Calculated properties

r2SCAN predicts that CdAlSbTe (#160) (temperature: 300, carriers: holes, doping: 19) has a ratio of the best axis's peak power factor with holes at 300 K by AMSET to the worst axis's at that doping of 2.2 and a peak figure of merit with holes at 300 K for an assumed lattice of 0.54.
r2SCAN predicts that Zn₄OSe₃ (#215) (temperature: 300, carriers: holes, doping: 19) has a ratio of the best axis's peak power factor with holes at 300 K by AMSET to the worst axis's at that doping of 1.0, a peak figure of merit with holes at 300 K for an assumed lattice of 0.55, a holes' deformation potential of 2.2 eV, an electronic permittivity, as AMSET was given it of 6.6 and a static permittivity, as AMSET was given it of 11.1.
r2SCAN predicts that CdZnGe₂P₄ (#82) (temperature: 300, carriers: holes, doping: 19) has a ratio of the best axis's peak power factor with holes at 300 K by AMSET to the worst axis's at that doping of 1.0, a holes' deformation potential of 1.6 eV, an electronic permittivity, as AMSET was given it of 10.8, a static permittivity, as AMSET was given it of 12.8 and a polar phonon's effective energy of 42 meV.